Simulation summary

According to r²SCAN, recoil-free γ-ray resonance absorption by iridium-193 in Ag1 Ir1 Sr5 in C2/c has a quadrupole splitting (QS) at the Ir site of -0.67 mm/s, an electric field gradient Vzz at Ir of -3.82 ×10²¹ V/m² and an asymmetry parameter η of the Ir EFG tensor of 0.96. According to r²SCAN, recoil-free γ-ray resonance absorption by iridium-193 in Ca1 Ir3 Si2 in P6/mmm has a quadrupole splitting (QS) at the Ir site of 2.18 mm/s, an electric field gradient Vzz at Ir of 14.0 ×10²¹ V/m² and an asymmetry parameter η of the Ir EFG tensor of 0.24. According to r²SCAN, the 193Ir Mössbauer spectrum of ScMg2Ir in Cmcm has a quadrupole splitting (QS) at the Ir site of 2.48 mm/s, an electric field gradient Vzz at Ir of 14.8 ×10²¹ V/m² and an asymmetry parameter η of the Ir EFG tensor of 0.75. According to r²SCAN, the 193Ir Mössbauer spectrum of La3Ir2Cu2Si4 in Immm has a quadrupole splitting (QS) at the Ir site of -0.83 mm/s, an electric field gradient Vzz at Ir of -5.26 ×10²¹ V/m² and an asymmetry parameter η of the Ir EFG tensor of 0.33. According to r²SCAN, recoil-free γ-ray resonance absorption by iridium-193 in Ga4 Ir1 Sr1 in Pmma has a quadrupole splitting (QS) at the Ir site of -0.27 mm/s. According to r²SCAN, recoil-free γ-ray resonance absorption by iridium-193 in Cu1 Ir1 Rh14 in Amm2 has a quadrupole splitting (QS) at the Ir site of -0.28 mm/s, an electric field gradient Vzz at Ir of -1.77 ×10²¹ V/m² and an asymmetry parameter η of the Ir EFG tensor of 0.37. According to r²SCAN, recoil-free γ-ray resonance absorption by gold-197 in Au2 Mg4 Sn1 in R-3m has a quadrupole splitting (QS) at the Au site of 0.58 mm/s, an electric field gradient Vzz at Au of 5.48 ×10²¹ V/m² and an asymmetry parameter η of the Au EFG tensor of 0.00. According to r²SCAN, recoil-free γ-ray resonance absorption by iridium-193 in Ca1 Ga2 Ir1 Ru1 in P4/nmm has a quadrupole splitting (QS) at the Ir site of -2.24 mm/s, an electric field gradient Vzz at Ir of -14.5 ×10²¹ V/m² and an asymmetry parameter η of the Ir EFG tensor of 0.00. According to r²SCAN, recoil-free γ-ray resonance absorption by iridium-193 in Ir1 K1 O6 Te1 in Imma has a quadrupole splitting (QS) at the Ir site of -4.74 mm/s, an electric field gradient Vzz at Ir of -30.5 ×10²¹ V/m² and an asymmetry parameter η of the Ir EFG tensor of 0.24. At the r²SCAN level, the 197Au Mössbauer spectrum of ZrAuZn in P-6m2 shows a quadrupole splitting (QS) at the Au site of 2.78 mm/s, an electric field gradient Vzz at Au of 26.3 ×10²¹ V/m² and an asymmetry parameter η of the Au EFG tensor of 0.00. At the r²SCAN level, the 197Au Mössbauer spectrum of SrAu2Ga in R-3m shows a quadrupole splitting (QS) at the Au site of 2.40 mm/s, an electric field gradient Vzz at Au of 22.6 ×10²¹ V/m² and an asymmetry parameter η of the Au EFG tensor of 0.00. At the r²SCAN level, recoil-free γ-ray resonance absorption by gold-197 in Au4 Mg2 Ni1 in I4/mmm shows a quadrupole splitting (QS) at the Au site of 2.84 mm/s, an electric field gradient Vzz at Au of 23.6 ×10²¹ V/m² and an asymmetry parameter η of the Au EFG tensor of 0.93. According to r²SCAN, recoil-free γ-ray resonance absorption by gold-197 in Au2 Co1 In1 O6 in C2/c has a quadrupole splitting (QS) at the Au site of 1.08 mm/s, an electric field gradient Vzz at Au of 9.53 ×10²¹ V/m² and an asymmetry parameter η of the Au EFG tensor of 0.65. According to r²SCAN, recoil-free γ-ray resonance absorption by gold-197 in Au2 Cu1 Ga1 in Amm2 has a quadrupole splitting (QS) at the Au site of -0.92 mm/s, an electric field gradient Vzz at Au of -8.39 ×10²¹ V/m² and an asymmetry parameter η of the Au EFG tensor of 0.42. According to r²SCAN, recoil-free γ-ray resonance absorption by iridium-193 in Ir1 Mo1 Pt2 in Pmm2 has a quadrupole splitting (QS) at the Ir site of -0.50 mm/s, an electric field gradient Vzz at Ir of -3.26 ×10²¹ V/m² and an asymmetry parameter η of the Ir EFG tensor of 0.04. According to r²SCAN, recoil-free γ-ray resonance absorption by gold-197 in Au1 Ru5 Sc6 in Immm has a quadrupole splitting (QS) at the Au site of 0.55 mm/s, an electric field gradient Vzz at Au of 5.14 ×10²¹ V/m² and an asymmetry parameter η of the Au EFG tensor of 0.25. At the r²SCAN level, the 197Au Mössbauer spectrum of Pd5AuBi4 in I4 shows a quadrupole splitting (QS) at the Au site of -1.95 mm/s, an electric field gradient Vzz at Au of -18.4 ×10²¹ V/m² and an asymmetry parameter η of the Au EFG tensor of 0.00. According to r²SCAN, recoil-free γ-ray resonance absorption by iridium-193 in Ga2 In1 Ir2 in I4/mmm has a quadrupole splitting (QS) at the Ir site of -5.55 mm/s, an electric field gradient Vzz at Ir of -36.0 ×10²¹ V/m² and an asymmetry parameter η of the Ir EFG tensor of 0.00. According to r²SCAN, recoil-free γ-ray resonance absorption by iridium-193 in Ir1 O12 Yb6 in R-3 has a quadrupole splitting (QS) at the Ir site of 1.36 mm/s, an electric field gradient Vzz at Ir of 8.82 ×10²¹ V/m² and an asymmetry parameter η of the Ir EFG tensor of 0.00. At the r²SCAN level, recoil-free γ-ray resonance absorption by gold-197 in Ag2 Au1 Ba1 In1 in Imm2 shows a quadrupole splitting (QS) at the Au site of -1.93 mm/s, an electric field gradient Vzz at Au of -16.8 ×10²¹ V/m² and an asymmetry parameter η of the Au EFG tensor of 0.72. At the r²SCAN level, the 193Ir Mössbauer spectrum of Rh9Ir2Pt in P4/mmm shows a quadrupole splitting (QS) at the Ir site of -0.19 mm/s. At the r²SCAN level, the 193Ir Mössbauer spectrum of Sr2Ir2Ge in C2/c shows a quadrupole splitting (QS) at the Ir site of -3.55 mm/s, an electric field gradient Vzz at Ir of -21.3 ×10²¹ V/m² and an asymmetry parameter η of the Ir EFG tensor of 0.70. According to r²SCAN, the 197Au Mössbauer spectrum of Ba6Ag2AuO in P21/c has a quadrupole splitting (QS) at the Au site of -0.56 mm/s, an electric field gradient Vzz at Au of -5.30 ×10²¹ V/m² and an asymmetry parameter η of the Au EFG tensor of 0.18. At the r2SCAN+rVV10 level, recoil-free γ-ray resonance absorption by gold-197 in Au1 K1 Pu1 S3 in Cmcm shows a quadrupole splitting (QS) at the Au site of -2.79 mm/s, an electric field gradient Vzz at Au of -25.9 ×10²¹ V/m² and an asymmetry parameter η of the Au EFG tensor of 0.31. At the r²SCAN level, recoil-free γ-ray resonance absorption by iridium-193 in Ir1 Pd1 Pt2 in P4/mmm shows a quadrupole splitting (QS) at the Ir site of 0.15 mm/s, an electric field gradient Vzz at Ir of 0.95 ×10²¹ V/m² and an asymmetry parameter η of the Ir EFG tensor of 0.00. At the r²SCAN level, recoil-free γ-ray resonance absorption by iridium-193 in Ir1 Sc3 Si3 in C2/m shows a quadrupole splitting (QS) at the Ir site of 2.04 mm/s, an electric field gradient Vzz at Ir of 12.1 ×10²¹ V/m² and an asymmetry parameter η of the Ir EFG tensor of 0.78. According to r²SCAN, recoil-free γ-ray resonance absorption by iridium-193 in Ga3 Ir1 Sr2 in P6₃/mmc has a quadrupole splitting (QS) at the Ir site of -1.32 mm/s, an electric field gradient Vzz at Ir of -8.58 ×10²¹ V/m² and an asymmetry parameter η of the Ir EFG tensor of 0.00. According to r²SCAN, recoil-free γ-ray resonance absorption by gold-197 in Au1 Ga1 Ti6 in Pm-3 has a quadrupole splitting (QS) at the Au site of 0.03 mm/s. At the r²SCAN level, the 197Au Mössbauer spectrum of La2Au2Zn3 in C2/m shows a quadrupole splitting (QS) at the Au site of -1.87 mm/s, an electric field gradient Vzz at Au of -16.3 ×10²¹ V/m² and an asymmetry parameter η of the Au EFG tensor of 0.72. According to r²SCAN, recoil-free γ-ray resonance absorption by gold-197 in Au1 O6 Sb1 Te1 in P-31c has a quadrupole splitting (QS) at the Au site of -0.52 mm/s, an electric field gradient Vzz at Au of -4.94 ×10²¹ V/m² and an asymmetry parameter η of the Au EFG tensor of 0.00. According to r²SCAN, the 193Ir Mössbauer spectrum of YMg5Ir in Cmcm has a quadrupole splitting (QS) at the Ir site of 1.88 mm/s, an electric field gradient Vzz at Ir of 10.6 ×10²¹ V/m² and an asymmetry parameter η of the Ir EFG tensor of 0.99. At the r2SCAN+rVV10 level, recoil-free γ-ray resonance absorption by gold-197 in Au2 Bi8 Rh1 in C2/m shows a quadrupole splitting (QS) at the Au site of -1.50 mm/s, an electric field gradient Vzz at Au of -13.9 ×10²¹ V/m² and an asymmetry parameter η of the Au EFG tensor of 0.33.